Formula  Space group  Functional  Result
Rb3SmEr2S6  C2/m  r²SCAN+rVV10  average QTAIM charge of Rb 0.80 e; average QTAIM charge of Sm 1.96 e; average QTAIM charge of Er 1.98 e; average QTAIM charge of S -1.38 e
RbEu(SeO4)2  C2/m  r²SCAN  Bader volume averaged over Rb sites 27.9 Å^3; Bader volume averaged over Eu sites 15.7 Å^3; Bader volume averaged over Se sites 8.6 Å^3; Bader volume averaged over O sites 18.6 Å^3
trigonal Al2 Ba1 Ge2 Sr1  P-3m1, trigonal  r²SCAN  absorptive part of the interband relative permittivity at 0.5 eV 13; absorptive part of the interband relative permittivity at 0.75 eV 11; absorptive part of the interband relative permittivity at 1 eV 8.4; absorptive part of the interband relative permittivity at 1.25 eV 5.8; absorptive part of the interband relative permittivity at 1.5 eV 5.3; absorptive part of the interband relative permittivity at 2 eV 10
tetragonal Al6 Ca1 Cu1  P4/mmm, tetragonal  r²SCAN  G 50.9 GPa; Young's modulus 125 GPa; Poisson's ratio ν 0.23; ρ 2.95 g/cc; hydrostatic bulk modulus 75.6 GPa; elastic anisotropy (universal index) 0.29